We ran ωB97X-D3(BJ) on the gas-phase reaction WO(OH)₂Cl₂ + H₂O → WO(OH)₃Cl + HCl and found that its W–O internuclear separation for the new bond in the first-listed product is 1.89 Å, its W-O Mayer BO (bond formed, product 1) is 1.12, its first product's Hirshfeld charge on tungsten is 0.86 e, its interatomic distance R(H-Cl) of the newly created bond in the second product is 1.28 Å and its MBO of the newly formed H–Cl bond in product 2 is 0.99.
We ran B3LYP-D4/C-PCM on transition state 2 of the aqueous-phase WO₂(OH)-OWO₂OH + HF reaction (W–O scission, cluster model of WO₃) (no further explicit waters, etchant at 1 mol/L, a path on which the metal first binds the new group; at this point: W-O breaks) and found that its W–O_LG distance (LG: leaving group) is 2.909 Å and its unsigned wavenumber of the imaginary mode is 62 cm^-1.